First-principles data

r²SCAN gives neutral V_Pd in LaRhPdSi2 [I-4m2, tetragonal] (25-atom simulation cell) a density of electronic states g(E) within roughly 0.4 eV on either side of the Fermi level of 0.673 states/eV per atom.

GAM predicts that Co_Cr in CrPt2Ni [P4/mmm, tetragonal] (1 out of 8) has a density of electronic states g(E) within roughly 0.4 eV on either side of the Fermi level of 1.319 states/eV per atom, a spin polarisation of the electronic states near the Fermi level of 14.23 %, a net μ_spin per cell of 29.56 μ_B and a maximum local spin moment of 3.011 μ_B.

r²SCAN gives Mo_Al in CsCl-type IrAl (1 out of 16) a density of electronic states g(E) within roughly 0.4 eV on either side of the Fermi level of 0.400 states/eV per atom, a spin polarisation of the electronic states near the Fermi level of 22.85 %, a net μ_spin per cell of 2.904 μ_B and a maximum local spin moment of 1.618 μ_B.

r²SCAN gives a neutral Ir vacancy (next to 10 Ir and 2 Zn) in Ir7Zn [Fm-3m] (32-atom cell) a density of electronic states g(E) within roughly 0.4 eV on either side of the Fermi level of 0.786 states/eV per atom.

MGGAC gives CaYPt2 [Fm-3m, cubic] a density of electronic states g(E) within roughly 0.4 eV on either side of the Fermi level of 0.423 states/eV per atom.

OFR2 gives Li_Pd (next to 3 Ca and 6 In) in CaPdIn [P31m, trigonal] (1 out of 9) a density of electronic states g(E) within roughly 0.4 eV on either side of the Fermi level of 0.491 states/eV per atom.

r²SCAN+SOC predicts that Ta2Mo9 [P-1, triclinic] has a density of electronic states g(E) within roughly 0.4 eV on either side of the Fermi level of 0.477 states/eV per atom.

PBEsol predicts that W2Mo2CrC5 [Amm2, orthorhombic] has a density of electronic states g(E) within roughly 0.4 eV on either side of the Fermi level of 0.230 states/eV per atom.